Calculated properties

ScZr2Au6 [C2/m], neutral Sc-on-Au antisite (next to 5 Au, 3 Sc and 2 Zr), 27-atom cell by GGA-PBEsol (remark: doubtful: the average over energy may be far from the value at the Fermi level itself, and can even change the other way) => density of electronic states g(E) within roughly 0.4 eV on either side of the Fermi level 0.604 states/eV per atom
cubic In₃Te₄ [P4̄3m, no. 215], In-site Cd, 1-in-12 replacement by r²SCAN => density of electronic states g(E) within roughly 0.4 eV on either side of the Fermi level 0.419 states/eV per atom